Computed values

## ZrGa3, film, in (100) orientation,, about 10 Å thick, with Al for the outermost Ga
DFT-PBEsol results
E_vac − EF: 4.32 eV

## WMoN in P2/m, (110) surface, 4.9 Å film
DFT-r2SCAN results
E_vac − EF: 4.64 eV